The recoil ejection of Cl from the surface of pristine Mo(100) after an uptake of 10.1 Cl atoms nm⁻² (kick along the outward normal to the Cl atom, which has 2 Cl-Mo bonds to the surface and is outermost, 0.79 nm² cell at 0 K, one trajectory after a recoil of 3.985 eV) was studied in r2SCAN molecular dynamics, where its Cl kinetic energy perpendicular to the surface at 13.12 fs equals 3.14 eV, its Cl kinetic energy perpendicular to the surface at 24.69 fs equals 2.31 eV, its Cl kinetic energy perpendicular to the surface at 41.26 fs equals 1.54 eV, its Cl kinetic energy perpendicular to the surface at 57.94 fs equals 1.09 eV and its Cl kinetic energy perpendicular to the surface at 81.78 fs equals 0.80 eV.